First-principles data

formula; method; remark; electronic permittivity; refractive index; birefringence; reflectance below the gap; electronic polarisability [Å³ per formula unit]; highest polar longitudinal frequency [cm-1]
tetragonal LaBiOS2; r2SCAN and r2SCAN+rVV10; has imaginary modes; 11.7; 3.42; 1.157; 0.299; 21.2; 549